Calculated properties

| compound | system | method | remark | result |
|---|---|---|---|---|
| dried amorphous SiO2, with strained, exposed Si and 1.4 free OH per nm² | reaction BuSH → SBu* + H* (by S-H scission, opening one of the surface's Si-O bonds; BuSH = butanethiol), 1.45 nm² cell | r2SCAN+rVV10 | one patch of a glass that a learned potential made; the slab has a lower form | interatomic distance across the newly formed H–O bond in the relaxed product 0.97 Å; interatomic distance across the newly formed S–Si bond in the relaxed product 2.11 Å |
| a-HfO2 (6.7 OH/nm²) | reaction O-H* + MoO2Br2 → O-MoOBr2(OH)*, slab cell with a surface area of 1.19 nm² | r2SCAN+rVV10 | one patch of a glass that a learned potential made | interatomic distance across the newly formed H–O bond in the relaxed product 0.96 Å; interatomic distance across the newly formed Mo–O bond in the relaxed product 1.81 Å |